## the aqueous cleavage of the Si-O bond of SiH(GeH3)2-OH (a cluster model of SiGe) by HF, 3 further explicit waters, etchant at 1 mol/L, associative path
LC-ωPBE-D3(BJ)/SMD//B3LYP-D4 results
remark: this method missed its lab check
effective activation Gibbs energy at 25 °C (maximum rise above the lowest preceding minimum, reactants included): 60.3 kJ mol⁻¹
log10 of the reaction rate per bond in 1/s from the Eyring equation at 25 °C with 1 M etchant: 2.2

## Zn2SnO4 (P4122) with In on 12.5% of the Zn sites (3.1×10²¹ cm⁻³), periodic array of neutral dopants, site beside 4 O, at the undoped r2SCAN lattice, site symmetry 2, no spin-orbit coupling
LAK on r2SCAN geometries results
remark: not checked against measurements; another form is close in energy, and other methods may prefer it
doping-induced shift of the lowest VBM-derived level: -0.232 eV
VBM spectral weight (lowest split component): 36 %
dopant-induced energy shift of the second-lowest-lying state split from the valence-band edge: -0.002 eV
weight of the second-lowest split VBM level in the spectral function: 57 %

## the gas-phase ion-pair formation e⁻ + GeH2(NMe2) → GeH2⁻ + NMe2⁺ (rearranged) + e⁻
r2SCAN-D4//ωB97X-D3(BJ) results
remark: not checked against measurements
Eth (thermochemical, 0 K): 6.85 eV

## dissociation step *CH2NH2 → *CH2 + *NH2 on the (110) facet of CoSi2 terminated by both Co and Si
r2SCAN+rVV10//rev-vdW-DF2 results
remark: the same calculation in rev-vdW-DF2 missed its lab check
activation energy (Ea) relative to the adsorbed reactant state: 1.06 eV

## gas-phase ion-pair formation e⁻ + SeMe(tBu) → SeMe⁻ + tBu⁺ + e⁻
r2SCAN-D4//ωB97X-D3(BJ) results
remark: not checked against measurements
Eth (thermochemical, 0 K): 7.33 eV

## gaseous MoF5(NiPr2), name: (diisopropylamido)pentafluoromolybdenum
ωB97M-V//ωB97X-D3(BJ) results
remark: not checked against measurements
vertical ionisation energy (VIE): 9.94 eV
vertical electron affinity: 3.12 eV
adiabatic electron affinity Eea: 3.57 eV
vertical detachment energy of the anion: 3.90 eV

## NiF2(110), reaction Ni* + 2 F* + HCOOH(g) → Ni vacancy + NiF(HCOO)(g) + HF(g) at a top Ni atom (originally bonded to 5 F), 1.20 nm² cell
rev-vdW-DF2//r2SCAN+rVV10 results
remark: r2SCAN+rVV10 missed its lab check on which materials etch
net reaction energy per atom removed: 3.98 eV

## 2H-aluminium nitride, Zn-on-Al substitution neighboring H in an interstitial position, net spin 1 μB at charge -1 and 0 μB at charge -2
HSE06 results
remark: one charge is never the lowest (negative U); the pair isn't bound at some charges; such energies were too low in their lab check
photon energy of vertical emission on electron capture at charge -1, if radiative: 1.19 eV
E_opt (vertical), electron photoionization to the conduction band from charge -2: 3.96 eV
vertical luminescence energy for valence-band hole capture, initial defect charge -2: 1.64 eV
vertical absorption energy for exciting a valence band electron to the defect at charge -1: 4.41 eV

## H/Ru(0001) (1 ML, fcc hollow), Si atom (bonded to 4 H, and to 3 Ru of the surface) of intact adsorbed SiH3, coverage 0.99 per nm²
r2SCAN ΔSCF on r2SCAN+rVV10 geometries results
remark: its lab check passed, but had no case like this; a bond of the surface opens
binding energy of the Si 2p3/2 photoemission line (zero at the Fermi level, calibrated using one measured line): 99.98 eV

## p(2×2)-reconstructed Si(100) (initially bare, buckled dimers) after an uptake of 13.5 Cl atoms nm⁻², one impact of a neutral 25 eV Ar atom, incident along the normal, on a line that passes 1.76 Å from Cl 2.7 Å below the top and 1.50 Å from Si 7.7 Å below the top, slab at 0 K
r2SCAN molecular dynamics results
remark: not checked against measurements; one trajectory, not a mean
kinetic energy of the scattered Ar: 0.93 eV
energy ratio E1/E0 of the scattered Ar projectile: 3.7 %
exit angle of the scattered Ar from the surface normal: 28 °
change in flight direction of the Ar projectile on reflection: 152 °

## diamond(100)(2×1) + 11.9 Cl/nm², adsorbed on the bare symmetric-dimer surface, 1.01 nm² cell
RPBE//r2SCAN+rVV10 results
remark: r2SCAN+rVV10 missed its lab check on level shifts; r2SCAN+rVV10's magnetism here may be an artefact
vacuum level offset between the modified and unmodified surfaces (modified minus unmodified), referenced to the bulk-like region of the slab: -0.09 eV

## rutile tin(IV) oxide in P4_2/mnm, tetragonal, Tc-on-Sn substitution, charge +1, spin 1, about C2h symmetry, nucleus: Sn with 6 O at 2.05 to 2.14 Å, 3.73 Å from the atom with the most spin, mean of 4 alike
DD-PBE0 on HSE06 geometries results
∫(ρ↑ − ρ↓) dV over the atom's Voronoi cell: 0.003 electrons